DFT results

According to HSE06 ΔSCF on r2SCAN+rVV10 geometries, a C atom (in C2H6Al; bonded to 3 H and Al; one of 2 alike) of the adsorbed product of the step O-SiMe3* + AlMe3 → O-AlMe2* + SiMe4 (earlier: SiMe3(NMe2) binds at O-H and loses NMe2 as HNMe2) on low-cristobalite SiO₂ (101) facet terminated by single silanols at 4.9/nm² (areal coverage of 0.61 per square nanometer) (remark: not checked against measurements; the product may have lower forms) has a core-level C 1s binding-energy shift (relative to C bonded to 3 H and Al in gaseous AlMe3) of -0.36 eV.